When the Sc–Ta complex (Sc_Hf–Ta_Hf) in ordered Hf₀.₅Zr₀.₅O₂ in No. 7 (polar orthorhombic phase, Hf and Zr in alternate (001) planes, charge 0, atom: O with 1 Ta at 2.00 Å, 2 Zr at 2.12 to 2.25 Å and 1 Sc at 2.42 Å, 2.0 Å from the defect) is calculated with r2SCAN ΔSCF (remark: such values missed their lab check), the O 1s core-level shift relative to the same site in the perfect crystal is 0.13 eV, the O 1s core-level shift with respect to the site-averaged pristine bulk value is 0.35 eV, the initial-state contribution to the O 1s core-level shift relative to the same site in the perfect crystal is 0.23 eV and the final-state contribution to the O 1s core-level shift relative to the same site in the perfect crystal is -0.10 eV.

When an H atom (neighbours Ga at 1.58 Å (which has 3 O), Ga at 2.13 Å (4 O); nearest O at 2.35 and 2.74 Å) at an O vacancy holding one H (charge +1; as H on metal; the missing O was bonded to 3 Ga; nearest metals Ga at 1.9 Å, Ga at 2.0 Å, Ga at 2.1 Å, Ga at 3.0 Å and Ga at 3.5 Å) in a-GaZnO (Ga:Zn = 5:1) is calculated with r2SCAN (remark: such values missed their lab check, which had only other elements; a learned potential made the glass), the NQCC C_Q for ²H is 0.082 MHz and the asymmetry η_Q of the quadrupole coupling tensor is 0.16.

When the band of the O-H stretch of OH bonded to Hf and Si (one mode per cell) at the reacting site after the step O-Hf(OMe)3* + H2O → O-Hf(OH)(OMe)2* + MeOH (earlier: Hf(OMe)4 monomer binds at O-H and loses OMe as MeOH) on Q³ α-cristobalite SiO₂(101) surface (4.9 SiOH nm⁻²) (1.6 nm² cell) is calculated with PBEsol (remark: not checked against measurements; the product may have lower forms), the IR intensity per cell from the dynamic dipole normal to the surface is 19 km/mol.

We ran RPBE on a single Pb adatom on W(110) (remark: the same calculation in r2SCAN+rVV10 missed its lab check on metal adatoms) and found that its adatom binding energy relative to the free atom (negative = bound) is -3.591 eV.

When a Cl atom (bonded to Al; accepting an H bond from N; one of 3 alike) of intact adsorbed AlCl3 on amorphous Si₂N₂O surface bearing 1.7 NH₂, 3.4 OH and 3.4 NH nm⁻² (coverage 0.85 per nm²) is calculated with HSE06 ΔSCF on r2SCAN+rVV10 geometries (remark: its lab check passed, but had no case like this; one small patch, and a learned potential made the glass; the surface is metastable, as it has a lower form; a bond of the surface opens), the Cl 2p3/2 core ionization energy (relative to the vacuum level of the surface with no adsorbate, calibrated using one experimental peak) is 203.23 eV.

We ran r2SCAN on the vacancy–vacancy complex (V_O–V_O) in hafnium orthosilicate in No. 141 (charge +2) (remark: the vacancy's electrons may be shared out unevenly) and found that its Bader charge of one Si atom 1.1 Å from the defect center is 1.63 e, its Bader charge of one Hf atom 2.1 Å from the defect center is 2.66 e, its q_Bader(O) averaged over 4 atoms 2.5 Å from the defect center is -1.48 e, its q_Bader(O) averaged over 2 atoms 3.0 Å from the defect center is -1.49 e, its q_Bader(Hf) averaged over 2 atoms 3.5 Å from the defect center is 2.69 e and its q_Bader(O) averaged over 4 atoms 3.7 Å from the defect center is -1.48 e.

When the reaction AlBr* + H* → Al* + HBr* on Al-terminated D023-ZrAl3(110) is calculated with RPBE//rev-vdW-DF2 (remark: the path's real top is probably higher; only an estimate, as no saddle converged), the activation energy relative to the separately adsorbed reactants is 1.67 eV.

When an O atom (in C4H11O3Ti; bonded to H and Ti; accepting an H bond from O, donating an H bond to O) of the adsorbed product of the step O-Ti(OEt)3* + H2O → O-Ti(OH)(OEt)2* + EtOH (earlier: Ti(OEt)4 monomer binds at O-H and loses OEt as EtOH) on OH-terminated anatase TiO₂(001) (4.7 terminal OH nm⁻²) (coverage 0.78 per nm²) is calculated with r2SCAN on r2SCAN+rVV10 geometries (remark: the real surface's full reconstruction is left out; the product may have lower forms), the Bader effective charge of oxygen in the ground state is -1.24 e, the q_Bader(O) with the core hole (hole charge included) is -0.77 e and the Bader electrons gained by the adsorbate upon core-hole creation (overestimates the charge transfer) is 0.25.

When a parallel bilayer of CdI2-type ZnBr2 on HfSe2 in AbC CaB stacking (sites lettered from the bottom, anions in capitals, strained to a common lattice) is calculated with optB86b-vdW (remark: not checked against measurements), the electrostatic potential step Δφ across the slab (vacuum above minus below) is 112.8 mV.

We ran LDA on r2SCAN+rVV10 geometries on a free-standing (-111) film of 6 cation layers cut from monoclinic (P21/c) ZrO2 (with 2 H2O taken up on each face, doped with 2 Y for Zr and 1 O vacancy per 44 Å² cell, dopants in the outermost cation layer) (remark: not checked against measurements) and found that its E_sol vs. Y₂O₃ (bixbyite, consumed) and ZrO₂ (monoclinic, released) is -0.228 eV per Y.

We ran rev-vdW-DF2 on the band of the antisymmetric Al-C stretch of CH3 bonded to Al (mixed with the skeletal bend at Al bonded to two C and two O; one mode per cell) at the reacting site after the step O-H* + AlMe3 → O-AlMe2* + CH4 on amorphous InGaZnO₄ surface model (OH coverage = 6.9 nm⁻²) (1.2 nm² cell) (remark: not checked against measurements; one small patch, and a learned potential made the glass; the product may have lower forms) and found that its IR intensity per cell from the dynamic dipole normal to the surface is 1.6 km/mol.

When Zn on Y's site in cubic Y2O3 in Ia-3 (on the Y site with 6 O neighbours at a mean 2.28 Å, net spin 1 μB at charge 0 and 0 μB at charge -1) is calculated with DD-r2SCAN (remark: the same atoms are lower as another defect; the host also self-traps holes; such values missed their lab check), the vertical emission energy for radiative hole capture at charge state -1 is 0.63 eV and the vertical optical transition energy for hole ionization at q = 0 is 3.19 eV.